Sn2Zn2Sr (P2_1/m), (100)-oriented surface, film thickness 14.0 Å by PBEsol -> workfunction 3.7 eV
AuPtScMg (F-43m), (110)-oriented surface, film thickness 11.5 Å by PBEsol -> workfunction 3.9 eV
Ag6Pd7 (R-3m), (10-11)-oriented surface, film thickness 13.3 Å by HSE12s -> workfunction 4.5 eV
VCoAs, (110) film, about 8 Å thick (on the ordered crystal's own axes), with Ru for the outermost Co by r2SCAN (remark: doubtful) -> workfunction 4.5 eV
V2AlTiC4 (C2/m), (010)-oriented surface, film thickness 5.9 Å by PBEsol -> workfunction 4.3 eV
USiS (P4/nmm), (100)-oriented surface, film thickness 7.4 Å by PBEsol -> workfunction 3.8 eV
TaHf4N4 (I4/m), (100)-oriented surface, film thickness 14.0 Å by HSE06 -> workfunction 2.7 eV
InAu4Sc2Mg, slab cut parallel to the (11-20) plane, roughly 12 Å in thickness, a {110} face of the cubic parent, outermost indium substituted with gallium by PBEsol -> workfunction 4.0 eV
RuMoGe, slab cut parallel to the (11-20) plane, ca. 8 Å thick, in the ordered crystal's own setting by HSEsol -> workfunction 4.7 eV
W2GeSi3 (P2_1/m), (100)-oriented surface, film thickness 9.1 Å by v2-sregTM -> workfunction 4.6 eV
In3Y4Mg, slab cut parallel to the (100) plane, roughly 10 Å in thickness, a {110} face of the cubic parent, outermost indium substituted with lead by HSE12s -> workfunction 3.7 eV
MoTaTe4 (Pmn2_1), two-dimensional crystal, 2L by rVV10 -> workfunction 5.0 eV
AlAg2Ti, slab cut parallel to the (110) plane, t ≈ 8 Å, outermost Ti atoms replaced with Nb by vdW-DF-C09 -> workfunction 4.3 eV
Sr2Sb2Te, slab cut parallel to the (101) plane, ca. 12 Å thick, in the ordered crystal's own setting by PBEsol (remark: doubtful) -> workfunction 2.6 eV
SnPb4Te5 (I4/mmm), (100)-oriented surface, film thickness 6.8 Å by LDA -> workfunction 4.5 eV
Al3Ga2O8 (C2/m), (100)-oriented surface, film thickness 13.5 Å by LDA -> workfunction 7.1 eV